Calculated properties

r2SCAN molecular dynamics run on chlorinated rutile TiO2(110), with 2.6 terminal Cl and 2.6 bridging Cl per nm², recoil ejection of O from the surface, 8.582 eV O recoil perpendicular to and away from the surface, site 1.26 Å below the outermost atom, 2 O–Ti surface bonds, cell area 1.15 nm², 0 K, one run finished: PE gain (t = 5.53 fs) = 2.20 eV, PE gain (t = 12.59 fs) = 5.09 eV, PE gain (t = 22.21 fs) = 6.57 eV, PE gain (t = 33.07 fs) = 7.38 eV, PE gain (t = 50.27 fs) = 7.65 eV